Computed values

| compound | symmetry | system | theory | remark | result |
|---|---|---|---|---|---|
| LaGaTe2 | R-3m, no. 166 | light: 405, lifetime: 1, gap: HSE06, bands: semilocal | a photovoltaic cell's simulation (drift-diffusion, with HSE06's gap and AMSET on r2SCAN's bands) | - | optical-to-electrical conversion efficiency under 405 nm laser irradiation 6.12 %; open-circuit voltage under 405 nm laser illumination 0.30 V; short-circuit current density Jsc normalized to laser irradiance at 405 nm 327 mA/W; PV cell fill factor under monochromatic laser light at 405 nm 63 % |
| Tl4SiS4 | Cc, no. 9 | - | a photovoltaic cell's simulation (drift-diffusion, with HSE06's gap and AMSET on r2SCAN's bands) | without piezoelectric scattering | optical-to-electrical conversion efficiency under 405 nm laser irradiation 52.8 %; PV cell fill factor under monochromatic laser light at 405 nm 88 %; short-circuit current density Jsc normalized to laser irradiance at 405 nm 322 mA/W |